DFT results

- hafnium titanate (I-4m2, no. 119), at 2.5 GPa: DFT (PBEsol) change in volume -1.294 %